First-principles data

We ran PET-MAD-S 1.6+D3(BJ) (machine-learned potential) on BiSb3Se2Te4 (space group Cm) and found that its G_H is 17.30 GPa, its isotropic Young's modulus in the Voigt–Reuss–Hill (VRH) scheme is 43.08 GPa and its Poisson's ratio from the Hill-averaged bulk and shear moduli is 0.245.
When monoclinic As2Ga3InSb2 (space group Cm) is calculated with SevenNet-0 (machine-learned potential), the G_H is 17.38 GPa, the isotropic Young's modulus in the Voigt–Reuss–Hill (VRH) scheme is 45.98 GPa, the Poisson's ratio from the Hill-averaged bulk and shear moduli is 0.323, the empirically predicted hardness H_V is 2.624 GPa, the polycrystalline longitudinal sound velocity is 3.553 km/s and the isotropic aggregate V_S is 1.816 km/s.
When InGaAl2O6 (space group Cm) is calculated with MACE-MPA-0 (machine-learned potential), the G_H is 69.62 GPa, the isotropic Young's modulus in the Voigt–Reuss–Hill (VRH) scheme is 181.2 GPa, the Poisson's ratio from the Hill-averaged bulk and shear moduli is 0.301, the polycrystalline longitudinal sound velocity is 7.054 km/s, the isotropic aggregate V_S is 3.760 km/s and the Debye characteristic temperature from elastic data is 557.6 K.
When triclinic CdGeO7SiSn (space group P1) is calculated with MACE-MPA-0 (machine-learned potential), the G_H is 53.26 GPa, the isotropic Young's modulus in the Voigt–Reuss–Hill (VRH) scheme is 141.2 GPa, the Γ-point frequency of the computational cell's topmost phonon branch is 919.7 cm-1 and the energy of mixing ΔE_mix (reference states: CdSnGe2O7 and CdSnSi2O7, both in space group C2) is 2.338 meV atom⁻¹.
When In4GaSb5 (space group Cm) is calculated with PET-MAD-S 1.6 (machine-learned potential), the G_H is 22.46 GPa, the isotropic Young's modulus in the Voigt–Reuss–Hill (VRH) scheme is 57.54 GPa, the Poisson's ratio from the Hill-averaged bulk and shear moduli is 0.281, the empirically predicted hardness H_V is 3.392 GPa, the polycrystalline longitudinal sound velocity is 3.625 km/s and the isotropic aggregate V_S is 2.002 km/s.
When YLuSe2F2 (space group R-3m) is calculated with PET-MAD-S 1.6 (machine-learned potential), the G_H is 34.77 GPa, the isotropic Young's modulus in the Voigt–Reuss–Hill (VRH) scheme is 90.05 GPa, the elastic constant C11 is 136.8 GPa, the elastic constant C12 is 44.87 GPa, the elastic constant C13 is 31.80 GPa and the elastic constant C33 is 169.0 GPa.
We ran SevenNet-l3i5 (machine-learned potential) on trigonal AlHfN2ScZr3 (space group P3m1) and found that its G_H is 49.59 GPa, its isotropic Young's modulus in the Voigt–Reuss–Hill (VRH) scheme is 132.3 GPa, its Γ-point frequency of the computational cell's topmost phonon branch is 445.3 cm-1 and its energy of mixing ΔE_mix (reference states: ScHf4AlN2 and ScZr4AlN2, both in space group P-6m2) is -8.553 meV atom⁻¹.
We ran PET-OMAD-S+D3(BJ) (machine-learned potential) on trigonal S7SeSn4 (space group P3m1) and found that its G_H is 25.52 GPa, its isotropic Young's modulus in the Voigt–Reuss–Hill (VRH) scheme is 64.18 GPa, its Γ-point frequency of the computational cell's topmost phonon branch is 327.3 cm-1, its energy of mixing ΔE_mix (reference states: SnS2 and SnSe2, both in space group P-3m1) is 3.893 meV atom⁻¹ and its Poisson's ratio from the Hill-averaged bulk and shear moduli is 0.257.
When MnCo3 (space group Pmmm) is calculated with MEAM (force field), the G_H is 72.57 GPa, the isotropic Young's modulus in the Voigt–Reuss–Hill (VRH) scheme is 192.8 GPa, the Poisson's ratio from the Hill-averaged bulk and shear moduli is 0.328, the polycrystalline longitudinal sound velocity is 5.749 km/s, the isotropic aggregate V_S is 2.907 km/s and the Debye characteristic temperature from elastic data is 433.6 K.
When NiCu2Al (space group R-3m) is calculated with EAM (force field), the G_H is 26.96 GPa, the isotropic Young's modulus in the Voigt–Reuss–Hill (VRH) scheme is 72.46 GPa, the elastic constant C11 is 124.7 GPa, the elastic constant C12 is 56.23 GPa, the elastic constant C13 is 43.54 GPa and the elastic constant C33 is 160.9 GPa.
When trigonal B3In2Sc9Sn (space group P-3m1) is calculated with SevenNet-0 (machine-learned potential), the G_H is 15.40 GPa, the isotropic Young's modulus in the Voigt–Reuss–Hill (VRH) scheme is 43.14 GPa, the Γ-point frequency of the computational cell's topmost phonon branch is 505.6 cm-1, the energy of mixing ΔE_mix (reference states: Sc3BIn and Sc3BSn, both in space group Pm-3m) is 2.704 meV atom⁻¹, the Poisson's ratio from the Hill-averaged bulk and shear moduli is 0.401 and the polycrystalline longitudinal sound velocity is 4.694 km/s.
We ran PBE on silicon-I and found that its G_H is 62.69 GPa, its isotropic Young's modulus in the Voigt–Reuss–Hill (VRH) scheme is 152.3 GPa, its elastic constant C11 is 153.2 GPa, its elastic constant C12 is 56.77 GPa, its elastic constant C44 is 74.75 GPa and its Poisson's ratio from the Hill-averaged bulk and shear moduli is 0.214. Measurements on it find a shear modulus of 66.6 GPa (isotropic aggregate from single-crystal elastic data), a Young's modulus of 179 GPa (diamond cubic, 298 K), a C11 of 165.7 GPa (cubic, single crystal), a C12 of 63.9 GPa (diamond, single crystal, pure), a C44 of 79.6 GPa (single crystal, 298 K, adiabatic) and a Poisson's ratio of 0.27 (single crystal, in (100) plane).